DFT-PBEsol gives CoSn(10$\bar{1}$3) (P6/mmm, No. 191) (no spin) a γ$_{surf}$ of 1.60 J/m2.
DFT-r2SCAN predicts that InO$_6$RuSr$_2$(1 0 0) (P2$_1$/c, No. 14) has a γ$_{surf}$ of 1.52 J/m2.
r²SCAN+rVV10 gives Ir$_4$Rh(1 0 1) (I4/m, No. 87) a γ$_{surf}$ of 3.56 J/m2.
r²SCAN+rVV10 predicts that CdMg$_3$Se$_4$(2 1 0) (Pmn2$_1$, No. 31) has a γ$_{surf}$ of 0.55 J/m2.
DFT-r2SCAN gives CrO$_{24}$Sc$_7$Y$_8$(1 $\bar{1}$ 0) (P$\bar{1}$, No. 2) a γ$_{surf}$ of 1.49 J/m2.
DFT-r2SCAN predicts that the (11-21) surface of La3AgGeS7 (P63) has a γ$_{surf}$ of 0.69 J/m2.
DFT-r2SCAN predicts that the (100) surface of Sm2HgO4 (C2/m) has a γ$_{surf}$ of 0.66 J/m2.
r²SCAN+rVV10 predicts that BiRhSm(2 1 0) (Pnma, No. 62) has a γ$_{surf}$ of 1.13 J/m2.
DFT-r2SCAN gives Mg$_2$O$_5$Te(2 0 $\bar{1}$) (C2/c, No. 15) a γ$_{surf}$ of 1.39 J/m2.
r²SCAN+rVV10 gives Cd$_2$CuGaSe$_4$(1 0 1) (I$\bar{4}$2m, No. 121) a γ$_{surf}$ of 0.56 J/m2.
r²SCAN+rVV10 gives cubic perovskite Br$_3$CdCs(1 0 0) a γ$_{surf}$ of 0.27 J/m2.
DFT-r2SCAN gives NaPZn(0 0 1) (P4/nmm, No. 129) a γ$_{surf}$ of 0.30 J/m2.